Relaxed structures from a DFT study of C on As's site at the Al core of the 30° Shockley partial in AlAs (F-43m)

They can include metastable forms and reference structures, such as a clean host or a free molecule. Learned potentials proposed many of the starting structures, and made any amorphous part.

The defect in the dipole's cell (Al288As287C, charge -1), relaxed in r2SCAN:
576
Lattice="21.4726 -19.6914 0.9582 20.3661 19.6914 -0.876 0 0 16.0645" pbc="T T T"
As 12.513 9.425 -0.377
Al 14.852 10.238 -0.254
Al 28.804 10.17 -0.273
As 17.225 6.144 -0.206
As 24.237 6.133 -0.16
Al 26.573 6.934 -0.191
Al 19.555 6.951 -0.173
As 19.521 9.41 -0.187
As 26.481 9.39 -0.227
Al 21.847 10.219 -0.181
As 14.876 12.702 -0.227
Al 17.212 13.515 -0.153
Al 24.157 13.489 -0.176
Al 17.291 3.689 -0.139
Al 24.274 3.677 -0.115
As 21.84 12.679 -0.146
As 17.274 15.974 -0.062
As 24.174 15.951 -0.1
Al 15.239 0.416 0.039
Al 22.075 0.403 0.03
Al 19.608 16.807 -0.041
As 12.994 -0.464 0.127
Al 26.908 -2.853 0.222
Al 13.014 -2.931 0.284
As 29.339 -6.945 0.383
As 31.687 -3.585 0.371
Al 10.746 -6.323 0.471
Al 31.668 -6.069 0.474
As 10.779 -3.907 0.473
As 8.415 -7.061 0.608
Al 6.107 -2.911 0.711
Al 34.035 -2.786 0.83
As 6.151 -0.434 0.851
Al 3.911 0.44 0.958
As 41.274 -0.421 1.066
Al 38.971 0.416 1.132
As 34.182 -0.337 1.229
As 4.234 2.885 1.207
Al 6.594 3.687 1.273
As 6.651 6.149 1.374
Al 34.511 3.783 1.478
As 34.488 6.222 1.595
Al 8.997 6.941 1.554
Al 11.346 10.276 1.609
As 11.441 2.82 1.665
As 32.195 3.117 1.705
As 13.709 6.143 1.708
As 29.963 9.352 1.715
As 9.599 -0.619 1.758
Al 13.765 3.683 1.784
Al 27.74 3.699 1.849
As 20.721 6.134 1.842
As 27.767 6.153 1.81
Al 23.047 6.942 1.834
Al 16.045 6.958 1.789
As 16.025 9.419 1.766
As 23.003 9.402 1.823
Al 18.357 10.23 1.819
Al 25.325 10.205 1.79
As 25.305 12.666 1.815
As 30.085 -0.404 1.918
As 18.461 2.862 1.891
As 25.433 2.863 1.896
Al 20.783 3.677 1.903
As 18.367 12.691 1.856
Al 20.693 13.507 1.873
Al 23.062 16.8 1.936
As 23.264 -0.418 2.039
Al 25.573 0.412 2.007
Al 30.161 6.871 2.015
As 20.741 15.969 1.96
As 16.306 -0.417 2.102
Al 11.787 0.403 2.054
Al 18.61 0.408 2.054
As 18.751 -16.814 2.21
Al 21.064 -15.986 2.171
As 21.079 -3.692 2.181
Al 16.435 -2.877 2.212
Al 23.398 -2.871 2.183
As 21.129 -13.525 2.25
Al 16.442 -12.698 2.339
Al 23.453 -12.707 2.256
As 16.512 -10.242 2.339
As 23.485 -10.245 2.284
Al 18.824 -9.429 2.29
Al 25.813 -9.426 2.326
As 18.815 -6.969 2.271
As 25.811 -6.965 2.296
Al 21.131 -6.15 2.252
As 14.139 -3.714 2.311
As 28.101 -3.676 2.27
Al 30.421 -2.803 2.307
Al 32.188 0.749 2.311
Al 14.175 -6.178 2.356
Al 28.139 -6.134 2.366
Al 9.566 -3.022 2.398
As 30.495 -10.272 2.468
Al 11.879 -9.471 2.49
As 11.879 -7.015 2.502
As 32.839 -6.936 2.513
Al 7.251 -6.223 2.614
Al 35.181 -6.139 2.727
As 7.258 -3.766 2.668
Al 7.501 0.411 2.738
As 35.232 -3.676 2.815
Al 37.589 -2.875 2.911
As 2.841 -0.425 2.975
Al 0.548 0.419 3.034
As 37.802 -0.421 3.115
Al 35.499 0.401 3.216
As 7.817 2.824 3.266
As 35.645 2.876 3.444
Al 10.187 3.594 3.606
As 10.181 6.079 3.591
Al 33.011 6.866 3.574
As 12.513 9.423 3.64
Al 31.14 4.251 3.674
C 31.107 6.249 3.655
Al 12.512 6.946 3.694
Al 28.812 10.225 3.697
As 14.945 2.859 3.832
As 28.97 2.947 3.822
As 17.219 6.136 3.812
As 24.208 6.134 3.839
Al 19.55 6.949 3.844
Al 26.536 6.932 3.784
As 19.521 9.409 3.829
As 26.49 9.401 3.779
Al 14.849 10.243 3.762
Al 21.847 10.222 3.834
As 14.867 12.709 3.788
Al 24.172 13.502 3.839
As 21.952 2.857 3.919
Al 17.28 3.677 3.882
Al 24.265 3.677 3.893
As 21.851 12.686 3.869
Al 17.204 13.516 3.866
As 24.221 15.97 3.914
As 26.726 -0.383 4.046
Al 22.096 0.402 4.034
Al 29.035 0.461 3.961
As 17.257 15.976 3.96
Al 19.588 16.805 3.979
As 19.794 -0.424 4.054
Al 15.085 0.409 4.077
As 22.217 -16.81 4.172
Al 17.579 -15.991 4.231
Al 24.547 -15.983 4.181
As 17.6 -3.711 4.214
As 24.587 -3.681 4.212
Al 19.907 -2.882 4.18
Al 26.911 -2.836 4.245
As 12.748 -0.429 4.191
As 17.643 -13.527 4.302
As 24.619 -13.522 4.267
Al 19.957 -12.707 4.264
Al 26.953 -12.706 4.33
As 19.992 -10.244 4.292
As 26.993 -10.239 4.347
Al 22.313 -9.425 4.288
As 15.332 -7.015 4.344
As 22.307 -6.963 4.267
Al 17.639 -6.175 4.28
Al 24.632 -6.141 4.29
Al 12.957 -2.887 4.303
As 13.018 -10.351 4.446
Al 15.315 -9.487 4.355
As 29.344 -6.94 4.397
As 31.704 -3.575 4.38
Al 29.328 -9.416 4.451
Al 10.691 -6.157 4.491
Al 31.674 -6.063 4.487
As 10.646 -3.661 4.503
As 8.4 -7.007 4.609
Al 6.179 -2.909 4.723
Al 34.075 -2.818 4.83
As 6.437 -0.438 4.818
Al 4.095 0.41 4.944
Al 32.263 0.748 4.884
As 41.208 -0.422 5.094
Al 38.909 0.418 5.164
As 4.264 2.869 5.214
As 34.391 -0.407 5.259
Al 6.611 3.677 5.272
Al 30.171 6.872 5.317
As 6.66 6.142 5.378
Al 34.538 3.78 5.483
As 34.499 6.221 5.471
As 32.23 3.097 5.58
Al 9.002 6.94 5.563
As 29.966 9.35 5.648
Al 11.346 10.276 5.623
As 11.396 2.79 5.707
As 13.697 6.124 5.729
As 27.777 6.16 5.737
Al 13.741 3.658 5.81
Al 27.729 3.709 5.789
Al 16.036 6.949 5.805
Al 23.046 6.941 5.845
As 16.021 9.412 5.779
As 23.002 9.4 5.837
Al 18.354 10.226 5.834
Al 25.324 10.201 5.789
As 25.3 12.66 5.835
As 18.467 2.863 5.905
As 25.425 2.867 5.903
Al 20.787 3.677 5.917
As 20.721 6.134 5.858
As 18.368 12.687 5.868
Al 20.694 13.507 5.884
Al 23.067 16.805 5.937
As 30.287 -0.335 5.965
Al 18.624 0.408 6.036
Al 25.54 0.414 6.029
As 20.746 15.969 5.965
As 16.326 -0.423 6.054
As 23.239 -0.42 6.064
As 18.734 -16.812 6.224
Al 21.051 -15.984 6.187
As 21.076 -3.693 6.202
Al 16.436 -2.881 6.209
Al 23.394 -2.872 6.2
As 21.123 -13.523 6.263
Al 16.452 -12.691 6.298
Al 23.447 -12.699 6.273
As 23.486 -10.238 6.298
Al 18.825 -9.427 6.303
Al 25.815 -9.419 6.343
As 18.813 -6.968 6.29
As 25.82 -6.955 6.312
Al 14.179 -6.183 6.349
Al 21.13 -6.151 6.269
As 14.14 -3.721 6.285
As 28.128 -3.653 6.281
Al 30.455 -2.766 6.315
Al 11.656 0.389 6.273
As 16.513 -10.237 6.353
Al 11.88 -9.472 6.428
As 11.882 -7.019 6.443
Al 28.151 -6.119 6.38
As 30.496 -10.273 6.481
As 32.836 -6.937 6.529
Al 7.245 -6.235 6.64
Al 9.538 -3.018 6.635
As 7.235 -3.783 6.725
Al 35.178 -6.143 6.752
As 35.223 -3.68 6.853
Al 37.576 -2.87 6.938
As 2.869 -0.417 6.92
Al 0.568 0.42 7.001
Al 7.368 0.436 6.962
As 37.76 -0.413 7.173
As 9.54 -0.61 7.258
Al 35.456 0.445 7.301
As 7.778 2.859 7.304
As 35.647 2.9 7.469
Al 33.41 6.982 7.543
Al 10.164 3.612 7.637
Al 31.134 3.787 7.643
As 10.172 6.092 7.61
As 31.091 6.228 7.56
Al 12.509 6.949 7.711
As 12.513 9.424 7.655
Al 28.806 10.166 7.669
As 14.968 2.86 7.845
As 28.861 2.898 7.816
As 17.224 6.145 7.827
As 24.234 6.135 7.84
Al 26.572 6.932 7.75
As 19.52 9.41 7.846
As 26.484 9.388 7.785
Al 14.852 10.237 7.778
Al 21.846 10.219 7.848
As 14.876 12.701 7.802
Al 29.03 0.455 7.911
As 21.955 2.859 7.937
Al 17.29 3.689 7.893
Al 24.272 3.679 7.906
Al 19.554 6.952 7.859
As 21.839 12.68 7.886
Al 17.212 13.514 7.879
Al 24.157 13.49 7.854
As 24.173 15.952 7.933
As 26.73 -0.405 8.031
As 17.274 15.973 7.969
Al 19.608 16.807 7.992
As 19.763 -0.414 8.077
Al 15.238 0.416 8.07
Al 22.074 0.403 8.057
As 22.222 -16.81 8.178
Al 24.553 -15.985 8.184
As 17.59 -3.691 8.232
As 24.584 -3.688 8.225
Al 19.901 -2.871 8.196
As 12.994 -0.464 8.159
Al 17.587 -15.983 8.251
As 17.625 -13.52 8.297
As 24.621 -13.524 8.273
Al 19.947 -12.707 8.273
Al 26.957 -12.717 8.34
As 19.992 -10.245 8.306
Al 22.312 -9.427 8.304
As 22.307 -6.967 8.282
Al 17.645 -6.152 8.297
Al 24.631 -6.147 8.304
Al 13.014 -2.931 8.312
Al 26.909 -2.852 8.253
As 13.04 -10.241 8.45
As 26.992 -10.248 8.36
Al 15.347 -9.432 8.37
As 15.335 -6.97 8.363
As 29.34 -6.946 8.413
As 31.691 -3.589 8.4
Al 29.326 -9.422 8.465
Al 10.746 -6.323 8.494
Al 31.669 -6.072 8.504
As 10.779 -3.906 8.503
As 8.415 -7.064 8.607
Al 6.107 -2.911 8.744
Al 34.046 -2.809 8.86
As 6.15 -0.434 8.885
Al 3.91 0.44 8.991
As 41.275 -0.421 9.098
Al 38.972 0.415 9.16
As 4.232 2.886 9.24
As 34.209 -0.369 9.26
Al 6.592 3.686 9.306
As 6.648 6.148 9.407
Al 34.536 3.753 9.509
As 34.571 6.201 9.546
Al 8.995 6.939 9.586
Al 29.976 6.993 9.635
Al 11.345 10.273 9.641
As 11.441 2.82 9.698
As 32.228 3.027 9.656
As 13.711 6.143 9.742
As 29.947 9.44 9.698
As 9.598 -0.62 9.792
Al 13.765 3.683 9.817
Al 27.737 3.681 9.848
As 27.679 6.14 9.79
Al 16.047 6.959 9.824
As 16.025 9.42 9.799
Al 25.329 10.202 9.804
As 25.309 12.662 9.842
As 30.077 -0.425 9.948
As 18.464 2.865 9.923
As 25.428 2.86 9.922
Al 20.786 3.678 9.933
As 20.731 6.136 9.87
Al 23.06 6.942 9.852
As 23.008 9.4 9.85
Al 18.358 10.23 9.853
As 18.368 12.691 9.89
Al 20.694 13.506 9.906
Al 25.565 0.406 10.033
As 20.741 15.968 9.993
Al 23.062 16.798 9.969
As 16.307 -0.413 10.133
As 23.257 -0.42 10.069
Al 11.787 0.402 10.086
Al 18.612 0.411 10.085
As 18.748 -16.812 10.237
Al 21.062 -15.986 10.2
As 21.079 -3.691 10.212
Al 16.438 -2.872 10.242
Al 23.397 -2.873 10.213
As 21.121 -13.524 10.272
Al 16.508 -12.693 10.338
Al 23.447 -12.709 10.285
As 23.482 -10.247 10.314
Al 18.834 -9.424 10.318
As 18.819 -6.965 10.301
As 25.808 -6.97 10.327
Al 21.135 -6.149 10.282
As 14.14 -3.708 10.341
As 28.097 -3.686 10.301
Al 30.42 -2.822 10.337
Al 32.208 0.68 10.334
As 16.523 -10.236 10.365
Al 25.81 -9.43 10.357
Al 14.179 -6.171 10.383
Al 28.137 -6.143 10.397
Al 9.567 -3.025 10.429
As 30.493 -10.273 10.5
Al 11.9 -9.463 10.49
As 11.882 -7.01 10.529
As 32.838 -6.94 10.545
Al 7.258 -6.239 10.631
As 7.261 -3.779 10.696
Al 35.183 -6.151 10.761
As 35.238 -3.692 10.849
Al 7.501 0.409 10.772
Al 37.593 -2.88 10.944
As 2.84 -0.426 11.008
As 37.815 -0.426 11.148
Al 0.546 0.42 11.067
Al 35.511 0.38 11.25
As 7.817 2.823 11.299
As 35.658 2.859 11.479
Al 10.187 3.593 11.639
As 10.18 6.079 11.623
Al 33.422 6.989 11.579
Al 31.147 3.828 11.707
As 31.092 6.26 11.692
Al 12.512 6.945 11.726
As 12.513 9.422 11.673
Al 28.795 10.224 11.729
As 17.227 6.138 11.845
Al 26.529 6.949 11.811
As 26.483 9.407 11.81
Al 14.85 10.241 11.796
As 14.867 12.706 11.825
As 14.947 2.86 11.864
As 28.89 2.861 11.854
Al 17.283 3.679 11.914
Al 24.269 3.676 11.925
As 24.211 6.134 11.869
Al 19.562 6.948 11.877
As 19.526 9.408 11.861
Al 21.854 10.219 11.866
As 21.856 12.683 11.901
Al 17.204 13.514 11.9
Al 24.177 13.497 11.87
As 24.223 15.965 11.946
Al 28.994 0.387 11.994
As 21.955 2.86 11.951
As 17.256 15.974 11.996
Al 19.588 16.805 12.013
As 19.797 -0.418 12.086
As 26.688 -0.42 12.077
Al 15.086 0.41 12.109
Al 22.097 0.405 12.066
As 22.214 -16.809 12.204
Al 24.545 -15.984 12.213
As 17.607 -3.696 12.247
As 24.573 -3.696 12.244
Al 19.914 -2.874 12.212
As 12.749 -0.428 12.223
Al 17.591 -15.992 12.264
As 17.654 -13.527 12.335
As 24.612 -13.523 12.299
Al 19.967 -12.708 12.297
As 19.993 -10.245 12.325
Al 22.312 -9.428 12.32
As 22.302 -6.968 12.299
Al 17.658 -6.155 12.312
Al 24.627 -6.153 12.322
Al 12.958 -2.886 12.335
Al 26.896 -2.865 12.277
Al 26.948 -12.707 12.363
As 26.99 -10.242 12.379
Al 15.369 -9.434 12.387
As 15.352 -6.977 12.376
As 29.342 -6.944 12.43
As 31.704 -3.583 12.413
As 13.066 -10.257 12.476
Al 29.326 -9.42 12.483
Al 10.694 -6.16 12.523
Al 31.673 -6.07 12.519
As 10.647 -3.664 12.535
As 8.402 -7.01 12.639
Al 6.184 -2.921 12.755
Al 34.082 -2.84 12.864
As 6.438 -0.447 12.851
Al 32.279 0.68 12.924
Al 4.096 0.407 12.977
As 41.209 -0.422 13.128
Al 38.911 0.418 13.201
As 4.264 2.867 13.246
As 34.418 -0.435 13.295
Al 6.611 3.676 13.304
As 6.658 6.142 13.41
Al 34.56 3.759 13.513
As 34.578 6.205 13.575
Al 9 6.94 13.595
As 11.397 2.79 13.739
As 32.273 3.006 13.697
As 29.943 9.447 13.734
Al 11.345 10.276 13.656
Al 13.742 3.658 13.842
As 13.699 6.124 13.761
As 27.675 6.143 13.82
Al 16.039 6.949 13.837
Al 29.971 7.002 13.769
As 16.023 9.412 13.812
Al 25.327 10.199 13.837
As 18.47 2.865 13.938
As 25.419 2.86 13.939
Al 27.728 3.683 13.855
As 20.734 6.135 13.895
Al 23.063 6.94 13.891
As 23.007 9.398 13.873
Al 18.356 10.225 13.866
As 18.37 12.687 13.9
As 25.304 12.657 13.87
Al 20.696 13.506 13.916
As 30.274 -0.357 13.993
Al 20.792 3.677 13.951
As 20.748 15.968 13.997
Al 23.068 16.803 13.969
As 16.328 -0.42 14.087
As 23.233 -0.423 14.098
Al 18.627 0.41 14.07
Al 25.532 0.405 14.067
Al 21.052 -15.984 14.222
As 21.075 -3.693 14.236
Al 16.439 -2.878 14.243
Al 23.392 -2.876 14.235
As 18.735 -16.811 14.262
As 21.118 -13.523 14.305
Al 23.443 -12.701 14.309
As 23.484 -10.24 14.332
Al 18.834 -9.423 14.34
As 18.817 -6.964 14.324
As 25.816 -6.96 14.345
Al 21.133 -6.151 14.303
As 14.141 -3.716 14.319
As 28.121 -3.665 14.314
Al 30.448 -2.784 14.349
Al 11.657 0.388 14.306
Al 16.514 -12.691 14.364
As 16.524 -10.233 14.391
Al 25.813 -9.423 14.377
Al 14.183 -6.176 14.386
Al 28.147 -6.127 14.413
As 30.495 -10.273 14.514
Al 11.899 -9.467 14.492
As 11.884 -7.016 14.479
As 32.835 -6.937 14.563
Al 7.253 -6.25 14.685
Al 9.539 -3.021 14.668
Al 35.177 -6.144 14.789
As 7.239 -3.794 14.76
As 35.22 -3.683 14.897
Al 37.574 -2.87 14.973
As 2.869 -0.419 14.952
Al 0.569 0.42 15.035
Al 7.369 0.434 14.992
As 37.759 -0.413 15.209
As 9.541 -0.612 15.289
Al 35.456 0.449 15.344
As 7.779 2.858 15.335
As 35.649 2.904 15.516
As 10.173 6.092 15.641
Al 33.407 6.981 15.617
Al 10.164 3.612 15.669
Al 31.134 3.79 15.721
Al 12.509 6.949 15.742
As 31.091 6.232 15.802
Al 29.03 0.452 15.946
As 14.968 2.86 15.877
As 28.862 2.895 15.871
As 21.956 2.859 15.972
As 19.763 -0.414 16.112
As 26.729 -0.407 16.064
As 22.224 -16.811 16.212
Al 24.555 -15.986 16.217
Al 19.9 -2.871 16.23
Al 17.589 -15.981 16.293
As 24.622 -13.525 16.307
Al 19.949 -12.707 16.325
As 19.993 -10.245 16.345
Al 22.312 -9.427 16.339
As 22.306 -6.967 16.317
Al 17.645 -6.152 16.331
Al 24.631 -6.147 16.338
As 17.589 -3.691 16.266
As 24.583 -3.689 16.259
As 17.628 -13.519 16.378
Al 26.958 -12.716 16.372
As 26.992 -10.248 16.393
Al 15.346 -9.433 16.408
As 15.335 -6.971 16.397
As 13.04 -10.242 16.504
Al 29.326 -9.422 16.499
